DFT results

Task: estimate the GGA-PBEsol result for Zn4As2IBr (I-4) (-1.6% biaxial strain in the (100) plane).
Answer: energy relative to the unstrained cell 2.081 meV/atom and mean in-plane stress, positive in tension -0.831 GPa

Task: estimate the r²SCAN+D3(BJ) result for InGa5Te3Se3 (Cm) (+1% uniaxial strain along [010]).
Answer: energy relative to the unstrained cell 0.616 meV/atom and uniaxial stress, positive in tension 0.677 GPa

Task: estimate the r²SCAN result for MgSnP2 (I-42d) (+1.2% uniaxial strain parallel to [110]).
Answer: energy relative to the unstrained cell 0.833 meV/atom and uniaxial stress, positive in tension 0.885 GPa

Q: What does PET-MAD-S 1.6 (machine-learned potential) give for ordered Cd0.6Hg0.4S0.8Te0.2 (Imm2) (biaxially strained by +3% in the (100) plane, cell otherwise fixed)?
A: The energy relative to the unstrained cell is 17.15 meV/atom and the mean in-plane stress, positive in tension is 3.107 GPa.

Task: estimate the GGA-PBEsol result for Ba4BiAsO8 (Cmmm) (-1.5% uniaxial strain parallel to [100]).
Answer: energy relative to the unstrained cell 1.465 meV/atom and uniaxial stress, positive in tension -1.921 GPa

Q: What does MACE-MPA-0 (machine-learned potential) give for zincblende MgSe (F-43m) ((111)-plane biaxial strain: -2.4%)?
A: The energy relative to the unstrained cell is 9.402 meV/atom and the mean in-plane stress, positive in tension is -2.367 GPa.

Q: What does HSE give for Ta2Si (I4/mcm) ((001)-plane biaxial strain: -1.5%) (remark: doubtful)?
A: The energy relative to the unstrained cell is 7.792 meV/atom.

Q: What does r²SCAN give for 3C-SiC (F-43m) (+4.5% biaxial strain in the (111) plane, other dimensions held)?
A: The energy relative to the unstrained cell is 73.55 meV/atom and the mean in-plane stress, positive in tension is 22.90 GPa.

Q: What does PET-OMAD-S (machine-learned potential) give for stannite Cu2ZnSnSe4 (-0.8% uniaxial strain parallel to [110])?
A: The energy relative to the unstrained cell is 0.291 meV/atom and the uniaxial stress, positive in tension is -0.534 GPa.

Q: What does GGA-PBEsol give for SrCuSeF (P4/nmm) (+1% uniaxial strain parallel to [110])?
A: The energy relative to the unstrained cell is 0.352 meV/atom and the uniaxial stress, positive in tension is 0.639 GPa.

Q: What does DFT-LDA give for rhombohedral BaTiO3 (+1% uniaxial strain parallel to [11-20])?
A: The energy relative to the unstrained cell is 0.835 meV/atom and the uniaxial stress, positive in tension is 2.172 GPa.

Task: estimate the r²SCAN result for Cu2CdHfSe2Te2 (Fmm2) ((001)-plane biaxial strain: -0.5%).
Answer: energy relative to the unstrained cell 0.234 meV/atom and mean in-plane stress, positive in tension -0.277 GPa